* H-terminated Si(001)-(2×1), reaction H* + H* → H2(g) (recombinative desorption) at facing atoms of two dimer rows (Si-H and Ge-H), periodic surface cell, 2.36 nm²: HSE06-D3(BJ)//r²SCAN+rVV10 with a CCSD(T) cluster correction (remark: r2SCAN+rVV10 missed its lab check on barriers; the path was followed in a higher electronic state) ΔE‡ 2.68 eV
* gaseous PF2, name: phosphorus difluoride: binary-encounter-Bethe (BEB) theory on Hartree-Fock orbitals with an ωB97M-V threshold (remark: not checked against measurements) electron-impact total ionization cross section (TICS) at 10 eV 0.0900 Å², electron-impact total ionization cross section (TICS) at 12 eV 0.269 Å², electron-impact total ionization cross section (TICS) at 15 eV 0.551 Å², electron-impact total ionization cross section (TICS) at 20 eV 1.14 Å², electron-impact total ionization cross section (TICS) at 30 eV 2.56 Å², electron-impact total ionization cross section (TICS) at 50 eV 4.01 Å²
* clean (001) surface of germanium with 2×1 periodicity, reaction BH3(g) → BH2* + H* (dissociative adsorption) at the two atoms of one dimer (bare Ge and bare Ge), periodic surface cell, 2.56 nm²: RPBE//r²SCAN+rVV10 (remark: r2SCAN+rVV10 missed its lab check on barriers) transition-state energy relative to the adsorbed state 0.18 eV, ΔETS with reactants at infinite separation as reference -0.69 eV
* amorphous oxide with a metal composition of In:Ga:Zn = 1:1:4, In atom (with a share of the trapped electrons; neighbours O at 2.15, 2.17, 2.27, 2.36 and 2.53 Å; nearest metal In at 2.90 Å; 3.18 Å from the defect) at interstitial H (charge -1; as a hydroxyl; nearest metals Zn at 2.2 Å, Zn at 2.7 Å, In at 2.7 Å, Zn at 2.7 Å and Zn at 2.8 Å): r²SCAN ΔSCF (remark: not checked against measurements; a learned potential made the glass; it may ionize in a larger cell; metals trap two of the electrons, and in HSE06 such forms are almost never as stable as charge +1; without the cell's charged background, about 0.2 eV higher per unit of positive charge) ΔEB(In 3d) with respect to the pristine-film In average -0.54 eV
* amorphous phase of InGaZnO4, reaction Ga-O + H2 → Ga-H + H-O of one molecule with one Ga-O bond, at one 2.11 Å bond picked as typical, with the attacked Ga bonded to 5 O, and the leaving O to 1 Zn, 2 In and 1 Ga at angles of 98°, 110° and 139° to the bond: r²SCAN+rVV10 (remark: this method missed its lab check on reaction energies; a learned potential made the glass; other bonds change too; the search is unsure in glasses with a metal; reducing the cations instead may be far more favourable) energy of reaction from the separated gas molecule and glass, negative when energetically favored 1.03 eV
* AsGa, Cl substitutional on As (Cl_As), minimum-energy configuration at every charge state: hybrid DFT (HSE06) (remark: a charge isn't stable at this strain) charge transition level ε(+2/0) relative to the VBM at +2% biaxial strain in the (001) plane, most favorable defect orientation 0.957 eV
* diamond cubic Si (Fd-3m), In on Si's site next to interstitial F, charge 0, C1 but nearly Cs symmetry, atom: the defect's F, with 1 Si and 1 In as neighbours: DFT (r2SCAN) on-site force constant along the stiffest axis (all other atoms fixed) 29.4 eV/Å², on-site force constant along the intermediate principal axis (all other atoms fixed) 2.16 eV/Å², smallest eigenvalue of the on-site force-constant matrix with all other atoms held fixed 0.86 eV/Å²
* cubic NTi (Fm-3m), relaxed (110)[1-10] shear, constant hydrostatic P = 8 GPa, stress and strain measured from the pressurized state: RPBE (remark: not checked against measurements; in r2SCAN an instability sets in before the peak) τ_ideal (true shear stress, first peak) 30.9 GPa, shear strain (engineering) at peak stress 21 %
* S-adsorbed Mo(100) (θ = 10.1 S/nm², initially adsorbate-free surface), removal of one surface atom as Mo(g), 0.79 nm^2 surface supercell: RPBE//r²SCAN+rVV10 (remark: not checked against measurements; an upper bound; r2SCAN+rVV10's magnetism here may be an artefact) E_rem, lowest value among the sites found, any ligands sourced from the surface 6.21 eV
* polar orthorhombic (Pca21) ZrO2 with Gd on 6.25% of the cation sites, Si on 3.12% of the cation sites and compensating vacancies on 1.56% of the O sites, stress-free, one quasi-random Zr29Gd2SiO63 cell, uniform polarization reversal through the tetragonal structure: DFT (r2SCAN) (remark: not checked against measurements) ΔEsw (switching barrier) 37.4 meV per formula unit, reaction energy of polarization switching, E_final − E_initial, without dopant rearrangement 35.8 meV per formula unit, switched charge density along c divided by two (Ps) 40.1 μC/cm2
* 4H-CSi, C–H defect pair (C_i–H_i), 4H polytype, charge -1, C1 symmetry, local vibrational mode: the 5th highest of 7 found about its light atoms, mainly a stretch of Si-C: DFT (r2SCAN) (remark: further local modes may be missing) fraction of the mode's kinetic energy on one C atom 1.46 Å from the defect C atom 0.38, kinetic energy distribution (KED) fraction for the C atom in the defect 0.20, kinetic energy distribution (KED) fraction for the H atom in the defect 0.16, fraction of the mode's kinetic energy on a Si atom 1.73 Å from the defect's C atom 0.05, kinetic energy fraction of the mode localized on a Si atom near the defect 0.03, tilt of the defect C atom's oscillation direction away from the c-axis 82 deg
* hydroxylated m-ZrO2(-111) with 4.5 bridging OH/nm², reaction [C6H5N]H* + HfCl4 → [C6H5N]HfCl3* + HCl at a full inhibitor layer of aniline (bound by aniline + OH* → C6H6N* + H2O; 2.3 per nm²), simulation cell cross-section 1.33 nm²: ωB97M-V//r²SCAN+rVV10 (remark: not checked against measurements) reaction energy from the separated reactants to the separated products -1.19 eV